Simulation summary

Compound	Space group	System	Functional	Remark	Result
Mg2YSi2	P4/mmm	under biaxial strain of +1.6% in the (001) plane	HSEsol	-	lowest optical phonon at the zone centre (negative if imaginary) 139.8 cm⁻¹
PdCu3	I4/mmm	-	r2SCAN	-	formation energy -0.09 eV/atom
TlTaF6	Fm-3m	-	r2SCAN	-	formation energy -3.18 eV/atom
ordered AlAs0.5Sb0.5	I-42d	-	PBEsol	-	elastic constant C33 92.07 GPa; elastic constant C44 43.53 GPa; Poisson's ratio (Hill average) 0.271; Vickers hardness (empirical estimate) 5.076 GPa; longitudinal speed of sound in a polycrystal 5.151 km/s; transverse speed of sound in a polycrystal 2.888 km/s
BeHg2Cd2S5	Imm2	-	r2SCAN	-	formation energy -0.60 eV/atom
CuGa2AsTe2	I-4m2	-	PET-MAD-S 1.6 (machine-learned potential)	-	elastic constant C44 38.28 GPa; Poisson's ratio (Hill average) 0.277; longitudinal speed of sound in a polycrystal 4.029 km/s; transverse speed of sound in a polycrystal 2.239 km/s; elastic Debye temperature 251.0 K
In2Al2PSbAs2	Pm	-	PBEsol	-	lowest optical phonon at the zone centre (negative if imaginary) 52.33 cm⁻¹
ZrRu2In	Fm-3m	-	rev-vdW-DF2	-	formation energy -0.35 eV/atom
Ti6Al3C2N	Cm	-2.4% biaxial strain in the (010) plane	r2SCAN	without LO-TO splitting	highest zone-center phonon 725 cm-1
Y2CuIn	Fm-3m	-	PBEsol	-	elastic constant C44 38.14 GPa; Poisson's ratio (Hill average) 0.314; longitudinal speed of sound in a polycrystal 4.149 km/s; transverse speed of sound in a polycrystal 2.162 km/s; elastic Debye temperature 252.2 K
MgZnSi2P4	I-4	-	GLLB-SC	-	hole mass (harmonic mean over directions) 0.368 m_e
SrMg4S2O3	Cm	-	mTASK	doubtful	hole mass (harmonic mean over directions) 0.981 m_e